Compound & Symmetry & Theory & Result \\
\hline
CsMnInCl$_4$ & P2$_1$/m, #11 & r²SCAN+U+rVV10 & electron mass (along a) 0.61 m_e; electron mass (along b) 1.0 m_e; electron mass (normal to the ab plane) 12 m_e \\
Cs$_2$YbBr$_2$F$_2$ & I4/mmm, #139 & r²SCAN+rVV10 & electron mass (in the ab plane) 0.41 m_e; electron mass (along c) 0.31 m_e \\
scheelite-type neodymium(III) arsenate & - & DFT-r2SCAN & electron mass (in the ab plane) 0.65 m_e; electron mass (along c) 1.0 m_e \\
KYHgS3 & Cmcm & r²SCAN+rVV10 & electron mass (along c) 0.30 m_e; electron mass (along a) 0.33 m_e; electron mass (along b) 0.54 m_e \\
Rb$_2$AuF$_5$ & P4/mmm, #123 & DFT-r2SCAN & electron mass (in the ab plane) 1.7 m_e \\
cesium triiodide & Pnma, #62 & r²SCAN+rVV10 & electron mass (along a) 2.0 m_e; electron mass (along c) 2.6 m_e; electron mass (along b) 7.4 m_e \\
KCeGaS$_4$ & P2$_1$/m, #11 & r²SCAN+rVV10 & electron mass (along a) 18 m_e; electron mass (along b) 32 m_e \\
SrTcCl$_6$ & R-3, #148 & r²SCAN+rVV10 & electron mass (in the ab plane) 6.5 m_e; electron mass (along c) 5.3 m_e \\